DFT results

Q: What does DFT-r2SCAN give for trigonal Os2Rb3CsO8 (space group #164)?
A: The volume is 22 Å³ per atom.

Q: What does DFT-r2SCAN give for tetragonal AgIr3La2As4 (space group #115)?
A: The volume is 19 Å³ per atom.

Q: What does DFT-r2SCAN give for tetragonal CuAgAsS4 (space group #82)?
A: The volume is 23 Å³ per atom.

Q: What does DFT-r2SCAN give for monoclinic ZnAu2Ag6 (space group #12)?
A: The volume is 17 Å³ per atom.

Q: What does DFT-r2SCAN give for MgPt (space group Pm-3m)?
A: The volume is 15 Å³ per atom.

Q: What does r2SCAN+rVV10 give for BaAs3 (space group P21/c)?
A: The volume is 28 Å³ per atom.

Q: What does DFT-r2SCAN give for orthorhombic PdSr2H4 (space group #62)?
A: The volume is 14 Å³ per atom.

Task: estimate the r2SCAN+U result for triclinic Mn5SO12H8 (space group #2).
Answer: volume 10 Å³ per atom

Q: What does DFT-r2SCAN give for hexagonal Hf4SiC2As (space group #187)?
A: The volume is 16 Å³ per atom.

Q: What does DFT-r2SCAN give for hexagonal Zn3MgSc5 (space group #193)?
A: The volume is 20 Å³ per atom.

Q: What does DFT-r2SCAN give for hexagonal Al3NiZr3Ge2 (space group #189)?
A: The volume is 17 Å³ per atom.

Task: estimate the DFT-r2SCAN result for trigonal W4V5 (space group #164).
Answer: volume 14 Å³ per atom